DFT results

formula	symmetry	theory	surface energy per unit area [J/m^2]
CuMg₂GaS₄ (102) surface	I-4, tetragonal	r2SCAN	0.63